Formula; Space group; System; experimental value; Functional; Remark; Result
AlBN2; Pmn2_1, orthorhombic; -0.5% biaxial strain in the (001) plane; -; PET-MAD-S 1.6+D3(BJ) (machine-learned potential); -; "energy relative to the unstrained structure 0.747 meV per atom; mean in-plane stress σ∥ (positive = tensile) -3.051 GPa"
L12 VNi3; Pm-3m, cubic; -; -; LDA; -; "DOS near EF (about ±0.4 eV) 1.252 states/eV per atom; spin polarization around the Fermi energy 46.46 %; largest local magnetic moment (spin contribution) 0.834 μB"
lutetium(III) selenide; P2_1/m, monoclinic; -; -; r2SCAN; -; shortest distance between lutetium and a neighbouring atom 2.670 angstrom
Sn2SiC; P3m1; -; -; optPBE-vdW; -; volume 22.3 A^3/atom
TiMoN2; P-6; on the lattice of ZrMoN2; -; LDA; -; DOS near EF (about ±0.4 eV) 0.266 states/eV per atom
Mg2SSe; P-4m2, tetragonal; +2.4% uniaxial strain along [001]; -; DD-PBE0; -; calculated energy band gap 4.30 eV
ScSn3C3N; Pm; -; -; SevenNet-0 (machine-learned potential); -; formation energy per atom 0.26 eV/atom
FrBrCl; C2/m, monoclinic; at 4 GPa; -; PBEsol; -; "min. optical phonon freq. at Γ (imag. as negative) 21.13 cm⁻¹; ε∞ (isotropic average) 4.205; polarization-averaged long-wavelength refractive index 2.051"
LaGaSe2; P2_1, monoclinic; -; -; r2SCAN; -; min. optical phonon freq. at Γ (imag. as negative) 58.27 cm⁻¹
ZrZnGe2; P4/nmm; -; -; HSE06; doubtful; DOS near EF (about ±0.2 eV) 0.183 states/eV per atom
Ba2CoAuN; P4/mmm, tetragonal; -; -; PBEsol; -; incompressibility 69 GPa
ZnCd3S2Te2; Fmm2; -; -; PBEsol; -; min. optical phonon freq. at Γ (imag. as negative) 44.35 cm⁻¹
Ruddlesden-Popper Ba2SnO4; I4/mmm; +3% shear strain between [001] and [100]; -; CHGNet 0.3.0 (machine-learned potential); -; min. optical phonon freq. at Γ (imag. as negative) 80.21 cm⁻¹
Rb2Ag2ThO4; C2/m, monoclinic; -; -; DD-r2SCANH; -; calculated Eg (direct) 4.610 eV
AgCuSb; F-43m, cubic; -3% biaxial strain in the (001) plane; -; r2SCAN; -; min. optical phonon freq. at Γ (imag. as negative) 90.84 cm⁻¹
In2AlGaP2Sb2; Cm, monoclinic; -; -; PBEsol; doubtful: the gap is so narrow that the bands may be inverted; hole eff. mass (directional harmonic avg.) 0.082 m_e
alpha-titanium; -; +0.5% biaxial strain in the (10-10) plane; unstrained Ti (P63/mmc): electron–phonon coupling constant = 0.38 (by McMillan's formula, from Tc and Debye temperature, mu* = 0.13); r2SCAN; -; "EPC constant λ 0.569; electron mean free path at room temperature 2.848 nm"
Sr3ZnIn2; P4/mmm, tetragonal; -; -; HSE06; -; volume 32.9 A^3/atom
AlPbP; P3m1, trigonal; -; -; PBEsol; -; formation energy per atom -0.16 eV/atom
BaPd2Cu3; P6/mmm, hexagonal; -; -; HSE06; -; calculated energy band gap 0.00 eV
Zn6TiO8; Fm-3m, cubic; -; -; r2SCAN; without LO-TO splitting; highest Γ-point phonon frequency 631 cm⁻¹
Ba2IrO4; I4/mmm, tetragonal; -1% biaxial strain in the (110) plane; -; HSE06; -; min. optical phonon freq. at Γ (imag. as negative) 94.36 cm⁻¹
Cu2CdSiTe3Se; Cm; -; -; AK13; doubtful; "ε∞ (isotropic average) 9.051; polarization-averaged long-wavelength refractive index 3.009"
WRuIr2; I-4m2; -; -; HSE12s; -; calculated energy band gap 0.00 eV